Computed values

Q: What does r2SCAN+rVV10 give for the AlAs(111)A/InP(111)B interface, lattice match 3?
A: The work of separation is 2.61 J/m², the shortest distance across is 2.36 Å and the interface dipole is -0.436 eV.

Q: What does r2SCAN+rVV10 with HSE06 band edges give for Mg$_2$Ge(110) with a Ba$_2$ZnAs$_2$(010) overlayer?
A: The valence offset (film less substrate) is -0.430 eV and the conduction offset (film less substrate) is 0.265 eV.

Task: estimate the r2SCAN+rVV10 result for the FeSe$_2$(010)/SrO(100) interface, lattice match 2.
Answer: work of separation 0.450 J/m², shortest distance across 3.18 Å and interface dipole 1.06 eV

Q: What does r2SCAN+rVV10 with HSE06 band edges give for Sc$_2$C(0001) on an Y$_2$Si$_2$O$_7$(110) substrate (remark: this method failed a lab check: a barrier's change between two metals on one substrate)?
A: The electron barrier is 0.843 eV and the hole barrier is 5.77 eV.

Q: What does r2SCAN+rVV10 with HSE06 band edges give for PtP$_2$(100) with a Cu$_2$HgGeS$_4$(001) overlayer?
A: The valence offset (film less substrate) is 0.347 eV and the conduction offset (film less substrate) is -0.327 eV.

Q: What does r2SCAN+rVV10 with HSE06 band edges give for GeSe(100) with a ZrS$_2$(0001) overlayer?
A: The valence offset (film less substrate) is -1.14 eV and the conduction offset (film less substrate) is -0.804 eV.

Task: estimate the HSE06 result for InGaAl2O6 (C2/c).
Answer: theoretical band gap 3.5 eV

Q: What does r2SCAN+rVV10 give for the Sr$_2$SnS$_4$(100)/cubic CdSe(110) interface?
A: The work of separation is 0.715 J/m², the shortest distance across is 2.62 Å and the interface dipole is -1.26 eV.